First-principles data

SOGGA predicts that orthorhombic TaRuCoCu (Pmmm) has a net spin moment of 0.15 μ_B/atom.

HSE06 gives SrCo2O3 (Cmmm) (remark: doubtful) a net spin moment of 0.33 μ_B/atom.